Simulation summary

HSE06 on r²SCAN geometries predicts that an O atom (bonded to 1 In, 1 Ga and 2 Zn; to 1 In, 1 Ga and 1 Zn without the defect; 3.69 Å from the defect) at interstitial H (charge +1; as a hydroxyl; nearest metals Ga at 2.4 Å, Ga at 2.6 Å, In at 2.8 Å, In at 3.1 Å and Zn at 3.3 Å) in low-density amorphous InGaZnO₄ (5.24 g/cm³) (remark: such values missed their lab check; a learned potential made the glass; includes a lasting rearrangement of the glass) has a nuclear quadrupole coupling constant C_Q of ¹⁷O of 3.46 MHz.

LAK on r²SCAN geometries predicts that an O atom (bonded to 2 In and 2 Ga; 3.21 Å from the defect) at an O vacancy (charge 0; the missing O was bonded to 1 In and 3 Zn; nearest metals In at 1.4 Å, Zn at 1.9 Å, Zn at 2.0 Å, Zn at 2.2 Å and Zn at 3.2 Å) in In-Ga-Zn oxide (amorphous, 2:1:3 metal atomic ratio) (remark: such values missed their lab check; a learned potential made the glass) has a nuclear quadrupole coupling constant C_Q of ¹⁷O of -3.32 MHz.

HSE06 on r²SCAN geometries gives an O atom (bonded to 3 Ga; 2.58 Å from the defect) at interstitial H (charge +1; as a hydroxyl; nearest metals Ga at 2.5 Å, Ga at 2.6 Å, In at 2.8 Å, Ga at 2.8 Å and In at 2.9 Å) in amorphous InGaO_x (In/Ga = 1/5) (remark: such values missed their lab check; a learned potential made the glass) a nuclear quadrupole coupling constant C_Q of ¹⁷O of 6.22 MHz.

r2SCAN predicts that an O atom (bonded to 4 Zn at 1.93 to 2.06 Å) in In-Ga-Zn oxide (amorphous, 1:3:6 metal atomic ratio) (non-defective cell, melt-quench realization 8) (remark: such values missed their lab check; a learned potential made the glass) has a nuclear quadrupole coupling constant C_Q of ¹⁷O of 1.93 MHz and an EFG asymmetry parameter η of 0.36.

LAK on r²SCAN geometries gives an O atom (bonded to 1 In and 3 Ga; 2.90 Å from the defect) at an O vacancy holding one H (charge +1; as H on metal; the missing O was bonded to 2 In and 2 Ga; nearest metals Ga at 1.8 Å, In at 2.2 Å, Ga at 2.3 Å, In at 2.4 Å and Ga at 3.4 Å) in amorphous In-Ga oxide (In:Ga = 2:1) (remark: such values missed their lab check; a learned potential made the glass; the structure isn't a minimum in HSE06) a nuclear quadrupole coupling constant C_Q of ¹⁷O of 4.86 MHz.

HSE06 on r²SCAN geometries gives an O atom (bonded to 3 In and 1 Zn; 3.49 Å from the defect) at an O vacancy with one H 4.6 Å away (charge -1; as H on metal; the missing O was bonded to 3 In and 1 Zn; the metals nearest to the vacant site are In at 1.7 Å, In at 2.3 Å, In at 2.5 Å, In at 2.5 Å and Zn at 3.5 Å) in amorphous InZnO_x (In/Zn = 1/1) (remark: such values missed their lab check; a learned potential made the glass; it may ionize in a larger cell; metals trap two of the electrons, and in HSE06 such forms are almost never as stable as charge +1) a nuclear quadrupole coupling constant C_Q of ¹⁷O of -2.70 MHz.

LAK on r²SCAN geometries predicts that an O atom (bonded to 3 Ga; 3.14 Å from the defect) at interstitial H (charge +1; as a hydroxyl; nearest metals Ga at 2.3 Å, Ga at 2.6 Å, Ga at 2.7 Å, Ga at 2.7 Å and Ga at 2.9 Å) in amorphous Ga₂O₃ (remark: such values missed their lab check; a learned potential made the glass) has a nuclear quadrupole coupling constant C_Q of ¹⁷O of 4.52 MHz.

HSE06 on r²SCAN geometries predicts that an O atom (bonded to 3 In and 1 Zn; 3.25 Å from the defect) at an O vacancy with one H 3.0 Å away (charge -1; as H on metal; the missing O was bonded to 1 In and 2 Zn; the metals nearest to the vacant site are In at 1.5 Å, Zn at 1.7 Å, Zn at 2.6 Å, Ga at 3.1 Å and Zn at 3.1 Å) in amorphous In-Ga-Zn oxide (In:Ga:Zn = 1:1:4) (remark: such values missed their lab check; a learned potential made the glass; metals trap two of the electrons, and in HSE06 such forms are almost never as stable as charge +1) has a nuclear quadrupole coupling constant C_Q of ¹⁷O of 2.27 MHz.

r2SCAN predicts that an O atom (bonded to 1 In and 2 Ga; 3.54 Å from the defect) at interstitial H (charge -1; as a hydroxyl; nearest metals Ga at 2.4 Å, Zn at 2.4 Å, In at 2.7 Å, Ga at 3.0 Å and Ga at 3.0 Å) in In-Ga-Zn oxide (amorphous, 1:3:2 metal atomic ratio) (remark: such values missed their lab check; a learned potential made the glass; metals trap two of the electrons, and in HSE06 such forms are almost never as stable as charge +1; the sign means little, as η is near 1) has a nuclear quadrupole coupling constant C_Q of ¹⁷O of 4.11 MHz and an EFG asymmetry parameter η of 0.94.

HSE06 on r²SCAN geometries gives an O atom (bonded to 2 In and 1 Ga; 2.76 Å from the defect) at an O vacancy holding one H (charge +1; as H on metal; the missing O was bonded to 2 In and 2 Ga; nearest metals In at 2.1 Å, Ga at 2.2 Å, Ga at 2.4 Å, In at 2.5 Å and Zn at 2.9 Å) in In-Ga-Zn oxide (amorphous, 2:3:1 metal atomic ratio) (remark: such values missed their lab check; a learned potential made the glass) a nuclear quadrupole coupling constant C_Q of ¹⁷O of 5.32 MHz.

r2SCAN gives an O atom (bonded to 1 Ga and 3 Zn; 3.73 Å from the defect) at interstitial H (charge -1; as a hydroxyl; nearest metals Zn at 2.5 Å, Zn at 2.5 Å, Zn at 3.3 Å, Zn at 3.4 Å and Zn at 3.6 Å) in amorphous GaZnO_x (Ga/Zn = 1/5) (remark: such values missed their lab check; a learned potential made the glass; it may ionize in a larger cell; metals trap two of the electrons, and in HSE06 such forms are almost never as stable as charge +1) a nuclear quadrupole coupling constant C_Q of ¹⁷O of 2.65 MHz and an EFG asymmetry parameter η of 0.40.

r2SCAN gives an O atom (bonded to 1 In and 3 Zn; 3.13 Å from the defect) at interstitial H (charge -1; as H on metal; nearest metals Zn at 1.7 Å, Zn at 1.7 Å, Zn at 1.7 Å, Zn at 3.3 Å and Zn at 3.4 Å) in amorphous InZnO_x (In/Zn = 1/5) (remark: such values missed their lab check; a learned potential made the glass; usually not the lowest form at this charge) a nuclear quadrupole coupling constant C_Q of ¹⁷O of 1.70 MHz and an EFG asymmetry parameter η of 0.55.

LAK on r²SCAN geometries gives an O atom (bonded to 1 In and 2 Ga; 3.20 Å from the defect) at interstitial H (charge -1; as a hydroxyl; nearest metals Ga at 2.4 Å, In at 2.6 Å, Ga at 2.7 Å, Ga at 2.8 Å and Ga at 3.1 Å) in amorphous InGaO_x (In/Ga = 1/2) (remark: such values missed their lab check; a learned potential made the glass; metals trap two of the electrons, and in HSE06 such forms are almost never as stable as charge +1; includes a lasting rearrangement of the glass) a nuclear quadrupole coupling constant C_Q of ¹⁷O of 6.01 MHz.

LAK on r²SCAN geometries predicts that an O atom (bonded to 1 In and 2 Ga; to 1 In and 3 Ga without the defect; 3.15 Å from the defect) at interstitial H (charge +1; as a hydroxyl; nearest metals Zn at 2.4 Å, In at 2.6 Å, Zn at 2.8 Å, Ga at 3.2 Å and Ga at 3.4 Å) in In-Ga-Zn oxide (amorphous, 3:2:1 metal atomic ratio) (remark: such values missed their lab check; a learned potential made the glass) has a nuclear quadrupole coupling constant C_Q of ¹⁷O of 3.85 MHz.

HSE06 on r²SCAN geometries gives an O atom (bonded to 1 In and 2 Ga; to 2 In and 2 Ga without the defect; 3.70 Å from the defect) at interstitial H (charge +1; as a hydroxyl; nearest metals Ga at 2.4 Å, In at 2.6 Å, In at 2.7 Å, In at 2.9 Å and In at 3.1 Å) in amorphous In-Ga oxide (In:Ga = 3:1) (remark: such values missed their lab check; a learned potential made the glass) a nuclear quadrupole coupling constant C_Q of ¹⁷O of 4.88 MHz.

HSE06 on r²SCAN geometries gives an O atom (bonded to 1 In and 3 Zn at 1.93 to 2.23 Å) in In-Ga-Zn oxide (amorphous, 2:1:2 metal atomic ratio) (non-defective cell, melt-quench realization 7) (remark: such values missed their lab check; a learned potential made the glass) a nuclear quadrupole coupling constant C_Q of ¹⁷O of -1.77 MHz.

r2SCAN gives an O atom (bonded to 2 In and 2 Zn at 2.01 to 2.11 Å) in amorphous InZnO_x (In/Zn = 5/1) (non-defective cell, melt-quench realization 6) (remark: such values missed their lab check; a learned potential made the glass) a nuclear quadrupole coupling constant C_Q of ¹⁷O of -2.88 MHz and an EFG asymmetry parameter η of 0.89.

LAK on r²SCAN geometries predicts that an O atom (bonded to 3 In; to 4 In without the defect; 2.98 Å from the defect) at an O vacancy holding one H (charge -1; as H on metal; the missing O was bonded to 2 In and 2 Zn; nearest metals Zn at 1.7 Å, Zn at 2.0 Å, In at 2.1 Å, In at 2.1 Å and In at 3.1 Å) in In-Ga-Zn oxide (amorphous, 1:1:2 metal atomic ratio) (remark: such values missed their lab check; a learned potential made the glass; it may ionize in a larger cell; metals trap two of the electrons, and in HSE06 such forms are almost never as stable as charge +1) has a nuclear quadrupole coupling constant C_Q of ¹⁷O of 5.18 MHz.

r2SCAN predicts that an O atom (bonded to 1 In, 1 Ga and 1 Zn; 2.71 Å from the defect) at an O vacancy holding one H (charge -1; as H on metal; the missing O was bonded to 2 Ga and 1 Zn; nearest metals Ga at 1.5 Å, Ga at 1.5 Å, Zn at 2.1 Å, Zn at 3.5 Å and Zn at 3.6 Å) in In-Ga-Zn oxide (amorphous, 1:4:1 metal atomic ratio) (remark: such values missed their lab check; a learned potential made the glass; metals trap two of the electrons, and in HSE06 such forms are almost never as stable as charge +1) has a nuclear quadrupole coupling constant C_Q of ¹⁷O of -5.13 MHz and an EFG asymmetry parameter η of 0.75.

r2SCAN predicts that an O atom (bonded to 1 In and 2 Ga; 2.67 Å from the defect) at an O vacancy with one H 2.1 Å away (charge -1; as H on metal; the missing O was bonded to 2 In and 1 Ga; the metals nearest to the vacant site are Ga at 1.6 Å, In at 2.0 Å, In at 2.2 Å, In at 3.7 Å and Ga at 3.7 Å) in amorphous InGaO_x (In/Ga = 1/1) (remark: such values missed their lab check; a learned potential made the glass; it may ionize in a larger cell; metals trap two of the electrons, and in HSE06 such forms are almost never as stable as charge +1) has a nuclear quadrupole coupling constant C_Q of ¹⁷O of 4.74 MHz and an EFG asymmetry parameter η of 0.62.

LAK on r²SCAN geometries predicts that an O atom (bonded to 3 In and 1 Zn; 3.88 Å from the defect) at an O vacancy (charge +2; the missing O was bonded to 2 In and 1 Zn; nearest metals In at 2.1 Å, Zn at 2.4 Å, In at 3.0 Å, Zn at 3.0 Å and In at 3.2 Å) in amorphous In-Zn oxide (In:Zn = 2:1) (remark: such values missed their lab check; a learned potential made the glass; includes a lasting rearrangement of the glass) has a nuclear quadrupole coupling constant C_Q of ¹⁷O of 1.67 MHz.

HSE06 on r²SCAN geometries gives an O atom (bonded to 1 In and 2 Zn; to 1 In, 1 Ga and 2 Zn without the defect; 2.30 Å from the defect) at an O vacancy (charge +2; the missing O was bonded to 1 In, 1 Ga and 1 Zn; nearest metals In at 2.1 Å, Zn at 2.3 Å, Ga at 2.6 Å, Ga at 3.7 Å and Ga at 3.9 Å) in In-Ga-Zn oxide (amorphous, 1:2:1 metal atomic ratio) (remark: such values missed their lab check; a learned potential made the glass) a nuclear quadrupole coupling constant C_Q of ¹⁷O of 6.77 MHz.

HSE06 on r²SCAN geometries predicts that an O atom (bonded to 3 In and 1 Zn; 3.90 Å from the defect) at an O vacancy (charge 0; the missing O was bonded to 2 In, 1 Ga and 1 Zn; nearest metals Ga at 2.2 Å, Zn at 2.2 Å, In at 2.3 Å, In at 2.6 Å and In at 3.0 Å) in amorphous In-Ga-Zn oxide (In:Ga:Zn = 2:1:1) (remark: such values missed their lab check; a learned potential made the glass; includes a lasting rearrangement of the glass) has a nuclear quadrupole coupling constant C_Q of ¹⁷O of 2.14 MHz.

r2SCAN gives an O atom (neighbours In at 2.07 Å (which has 5 O), In at 2.12 Å (6 O), In at 2.15 Å (6 O); 2.21 Å from the defect) at an O vacancy (charge +2; the missing O was bonded to 3 In; nearest metals In at 2.0 Å, In at 2.1 Å, In at 2.2 Å, In at 3.4 Å and In at 3.6 Å) in amorphous In₂O₃ (remark: such values missed their lab check; a learned potential made the glass) a nuclear quadrupole coupling constant C_Q of ¹⁷O of 5.23 MHz and an EFG asymmetry parameter η of 0.47.